- Si_2O≡Si dangling bond near the Si(001)/SiO₂ interface, 1.2 Å into the Si from interface 1, total charge 0, reaction: Si• + HF → Si-F + H: RPBE (remark: one path at one site in one model; not checked against measurements) ΔE(∞), reactants and products each at infinite separation 0.00 eV
- unsaturated bond on a Si atom bonded to three N atoms, close to the interface of Si₃N₄ on the polar faces of GaN, 1.0 Å into the amorphous Si3N4 from interface 2, the N face, (000-1), of GaN against Si3N4, total charge 0, reaction: Si• + HF → Si-F + H: r²SCAN (remark: one path at one site in one model; not checked against measurements) ΔE(∞), reactants and products each at infinite separation -0.77 eV